With DFT (r2SCAN), we obtain for a neutral Ba-on-Pb antisite in BaPbCl4 (P4/mmm) (24-atom cell, from the pure elements) a formation energy of -4.70 eV.
Calculations on a neutral Bi vacancy (next to 5 O) in AgBi2O3F (P21/m) (28-atom cell, from the pure elements) with DFT (PBEsol) yield a formation energy of 5.56 eV.
With DFT (PBEsol), we obtain for a neutral Au interstitial in YAu2Si2 (I4/mmm) (25-atom cell, from the pure elements) a formation energy of 2.38 eV.
With DFT (r2SCAN), we obtain for a neutral lanthanum-on-cobalt antisite defect (La_Co) in LaCoSb2 (P4/nmm) (32-atom supercell, elemental reference states) a formation energy of 1.78 eV.
Calculations on a neutral cerium monovacancy (V_Ce) in NaCl-type CeO (32-atom supercell, Ce-rich conditions) with r2SCAN+D3(BJ)+SOC (remark: doubtful: it includes the strain energy of another functional's geometry) yield a formation energy of 2.77 eV.
Calculations on a neutral native chlorine interstitial (Cl_i) in CsCaMnCl6 (C2) (27-atom supercell, elemental reference states) with MACE-MPA-0 (machine-learned potential) yield a formation energy of -0.42 eV.
With PET-OMat-S (machine-learned potential), we obtain for a neutral rhodium monovacancy (V_Rh) in RuRh2 (I4/mmm) (27-atom supercell, Ru-rich conditions) a formation energy of 2.37 eV.
Calculations on a neutral germanium-on-indium antisite defect (Ge_In) (site 6 of 6) in ZnIn6GeN8 (Pm) (32-atom supercell, elemental reference states) with DFT (r2SCAN) yield a formation energy of 0.12 eV.
Calculations on a neutral native niobium interstitial (Nb_i) in AlNbCN (P3m1) (36-atom supercell, elemental reference states) with PET-OMat-S (machine-learned potential) yield a formation energy of 1.49 eV.
With BLYP, we obtain for a neutral calcium monovacancy (V_Ca) (16-fold site) in Ca3Pt7Al2 (C2/m) (36-atom supercell, elemental reference states) (remark: doubtful: it includes the strain energy of another functional's geometry) a formation energy of 1.74 eV.
Calculations on a neutral strontium monovacancy (V_Sr) in SrYAl4 (F-43m) (24-atom supercell, elemental reference states) with hybrid DFT (HSE06) (remark: doubtful: it includes the strain energy of another functional's geometry) yield a formation energy of 1.45 eV.
Calculations on a neutral hafnium monovacancy (V_Hf) (6-fold site) in Hf2Pd (Fd-3m) (24-atom supercell, Pd-rich conditions) with hybrid DFT (HSE06) (remark: doubtful: it includes the strain energy of another functional's geometry) yield a formation energy of 2.34 eV.
Calculations on a neutral niobium monovacancy (V_Nb) in full-Heusler NbNi2Sn (32-atom supercell, elemental reference states) with SevenNet-l3i5 (machine-learned potential) yield a formation energy of 0.59 eV.
With DFT (r2SCAN), we obtain for neutral hydrogen in an interstitial position (H_i) in PdZn2F6 (P-31m) (27-atom supercell, elemental reference states) (remark: doubtful: a missing or small moment may come from starting with too little spin, or none) a formation energy of -0.48 eV.
With DFT (r2SCAN), we obtain for a neutral Nb vacancy (site 2 of 3) in TaNb5C3 (R3) (36-atom cell, from the pure elements) a formation energy of 5.17 eV.
With DFT (PBEsol), we obtain for a neutral strontium monovacancy (V_Sr) (site 2 of 2) in Sr2IrNi (R3m) (28-atom supercell, elemental reference states) a formation energy of 2.99 eV.
With DFT (PBEsol), we obtain for a neutral gallium-on-phosphorus antisite defect (Ga_P) in ordered GaP0.25As0.25Sb0.5 (Pmm2) (32-atom supercell, elemental reference states) a formation energy of 1.32 eV.
With TM, we obtain for a neutral C vacancy in V2CGe (R3m) (28-atom cell, from the pure elements) (remark: doubtful: it includes the strain energy of another functional's geometry) a formation energy of 1.87 eV.
Calculations on a neutral bismuth monovacancy (V_Bi) in CuSnBiSe3 (P21/m) (24-atom supercell, elemental reference states) with PET-OMat-S (machine-learned potential) yield a formation energy of 1.14 eV.
With PBEsol+D3, we obtain for a neutral gallium-on-arsenic antisite defect (Ga_As) in Ga4NP2As (P-4m2) (32-atom supercell, elemental reference states) (remark: doubtful: it includes the strain energy of another functional's geometry) a formation energy of 1.55 eV.
Calculations on a neutral titanium-on-iridium antisite defect (Ti_Ir) in TiIr2In (P4/mmm) (32-atom supercell, elemental reference states) with DFT (r2SCAN) yield a formation energy of 0.96 eV.
Calculations on a neutral silver monovacancy (V_Ag) (site 1 of 2) in AgSbTe2 (P-3m1) (36-atom supercell, elemental reference states) with DFT (PBEsol) yield a formation energy of 0.47 eV.
Calculations on a neutral Ni-on-Y antisite in YNiGa (Pnma) (24-atom cell, from the pure elements) with DFT (r2SCAN) yield a formation energy of 2.59 eV.
With SCAN+rVV10, we obtain for a neutral native hafnium interstitial (Hf_i) in Hf2ZrS4Se2 (P3m1) (36-atom supercell, elemental reference states) (remark: doubtful: it includes the strain energy of another functional's geometry) a formation energy of -1.49 eV.